Calculated properties

Within r2SCAN + Landauer transport, Mo bicrystal (bcc) with O interstitial at its asymmetric Σ27 (1 -4 1)/(-11 -4 5) boundary, 35.4° (site 8 of 87, sorted from most to least stable with an ML potential, 0.79 solute atoms nm⁻²) (remark: this method missed its lab check on pure metals' clean boundaries) is found to have an excess specific resistance relative to the clean boundary of 0.039 fΩ m², a RA of 0.983 fΩ m², a 1 − T̄ for electrons incident from the (1 -4 1) grain (T̄ = mean transmission probability) of 54.9 %, a 1 − T̄ for electrons incident from the (-11 -4 5) grain (T̄ = mean transmission probability) of 54.2 % and a ballistic Landauer conductance per unit area of 0.5545 ×10¹⁵ S/m².